Simulation summary

Formula & Space group & Method & Result \\
\hline
FeP4O12 & C2/c & r²SCAN+U & electron density of states mass 3.4 m_e; effective density of conduction states at 300 K 1.6e+20 per cm³; distance to the next conduction band of its spin 0.00 eV; hole mass 1.6 m_e; hole density of states mass 6.4 m_e; effective density of valence states at 300 K 4e+20 per cm³ \\
Br$_8$InTi$_2$ & C2/m & r²SCAN+U+rVV10 & electron density of states mass 3.5 m_e; effective density of conduction states at 300 K 1.6e+20 per cm³; distance to the next conduction band of its spin 0.50 eV; hole mass 2.5 m_e; hole density of states mass 6.6 m_e; effective density of valence states at 300 K 4.2e+20 per cm³ \\
La$_2$Mn$_2$Se$_5$ & Ima2 & r²SCAN+rVV10 & electron density of states mass 1.9 m_e; effective density of conduction states at 300 K 6.6e+19 per cm³; distance to the next conduction band of its spin 0.03 eV; hole mass 0.52 m_e; hole density of states mass 1.4 m_e; effective density of valence states at 300 K 4.1e+19 per cm³ \\
AsClSi & R3m & r²SCAN+rVV10 & electron density of states mass 1.7 m_e; effective density of conduction states at 300 K 5.4e+19 per cm³; distance to the next conduction band 0.46 eV; hole mass 0.52 m_e; hole density of states mass 1.8 m_e; effective density of valence states at 300 K 6.3e+19 per cm³ \\